Calculated properties

Within optB88-vdW//rev-vdW-DF2, the step in which adsorbed CH3C(O)CHCCHCH and adsorbed O react to give adsorbed CH3C(O)CHCCHC and adsorbed OH on Ir(111) (remark: not checked against measurements) is found to have a surface reaction energy ΔE, each adsorbate in its own cell of 0.35 eV.
Within r2SCAN+rVV10, an Rh adatom on suspended graphene containing a divacancy (DV) (remark: not checked against measurements; leaving the opening costs more) is found to have a trans-sheet penetration energy barrier measured from the as-landed position of 0.70 eV.
Within ωB97M-V//ωB97X-D3(BJ), the gas-phase dissociative electron attachment e⁻ + ZrMeCl2 → ZrCl2 + CH3⁻ (remark: not checked against measurements) is found to have a 0 K thermochemical limit for the reaction of 3.12 eV.
Within PBE0-D3(BJ)//ωB97X-D3(BJ), the gas-phase ion-pair formation e⁻ + SiCl3(OtBu) → SiCl3⁻ + OtBu⁺ (rearranged) + e⁻ (remark: not checked against measurements) is found to have a 0 K thermochemical limit for the reaction of 7.93 eV.
Within r2SCAN-D4/SMD//B3LYP-D4, the aqueous oxidation of the Ge-Ge bond of GeHF2-GeH3 (a cluster model of germanium) by peracetic acid (3 further explicit waters, etchant at 1 mol/L, an alternative to the lowest path found, one-step oxidation) (remark: this method missed its lab check; ωB97M-V's barriers for Ge and SiGe are far above those from measured etch rates) is found to have a largest free energy barrier at 25 °C measured from the reactants or any preceding minimum of 56.0 kJ mol⁻¹.
An Ir$_{i}$ center in wurtzite GaN [P6$_3$mc, No. 186] (charge +1, atom: Ga with 3 N at 1.88 to 2.12 Å and 1 Ir at 2.29 Å, 2.3 Å from the defect) was studied in r2SCAN ΔSCF (remark: such values missed their lab check, which had only other elements), where its E$_B$(Ga 2p) − E$_B$(Ga 2p, perfect crystal) equals 0.62 eV, its initial-state component of the gallium 2p XPS chemical shift, referenced to the defect-free host equals 0.94 eV and its final-state contribution to the Ga 2p core-level shift relative to the perfect crystal equals -0.32 eV.
Within ωB97M-V//r2SCAN+rVV10, the reaction Al* + 3 CH3COOH(g) → Al vacancy holding 3 H + Al(CH3COO)3(g) at a top Al atom (originally bonded to 3 O) on bare amorphous Al2O3 (1.11 nm² cell) (remark: r2SCAN+rVV10 missed its lab check on which materials etch; one patch of a glass that a learned potential made) is found to have a net reaction energy per atom removed of -3.01 eV.
Within scalar-relativistic PBE0, the O–Pt pair (neutral atoms, isolated) (CM-frame energies, classical scattering off the repulsive wall of the lowest electronic state found) (remark: not checked against measurements) is found to have a MTCS at 100 eV of 2.85 Å², a MTCS at 300 eV of 1.79 Å², a MTCS at 1000 eV of 0.955 Å² and a MTCS at 3000 eV of 0.466 Å².
Within ωB97M-V//ωB97X-D3(BJ), the gas-phase dissociation GeMeBr3⁻ → GeMeBr2 + Br⁻ (remark: not checked against measurements) is found to have an E$_{diss}$ at 0 K of 1.63 eV.
Within LAK on r2SCAN geometries, an O atom (bonded to 1 In, 1 Ga and 2 Zn; to 1 Ga and 2 Zn without the defect; 2.88 Å from the defect) at an O vacancy holding two H (charge 0; as two H on metals; the missing O was bonded to 2 In and 1 Zn; nearest metals In at 2.1 Å, In at 2.1 Å, Zn at 2.2 Å, In at 3.2 Å and Zn at 3.2 Å) in amorphous indium gallium zinc oxide with an atomic ratio of In:Ga:Zn = 5:1:3 (remark: such values missed their lab check; a learned potential made the glass; the sign means little, as η is near 1) is found to have an electric quadrupole coupling constant C_Q of the O-17 nucleus of -2.35 MHz.
A V$_{As}$ center in zinc blende GaAs (total spin moment of 0 μB in the +3 charge state and 1 μB in the +2 charge state) was studied in DD-r2SCAN + one-dimensional multiphonon theory with HSE06 coupling (remark: one charge is never the lowest (negative U); depends on where the coupling is taken; such values missed their lab check badly, and real capture can be far faster), where its σ$_p$ (direct multiphonon, 300 K, q = +2) equals 8.1e-19 cm².
Within ωB97M-V/C-PCM//B3LYP-D4, Si nitride Si-N bond cleavage by F⁻ (Si(NH$_2$)$_2$F-NHSiH$_3$ cluster, water as solvent) (1 further explicit water, etchant at 1 mol/L, associative path) (remark: this method missed its lab check; the change with temperature is unreliable; with so few waters the separated reactants lie too high, so the etchant seems too reactive; ωB97M-V's Si-N barriers are far below those from measured etch rates) is found to have a common logarithm of the transition-state theory (TST) rate per bond per second in 1 molar etchant at 80 °C of -1.6.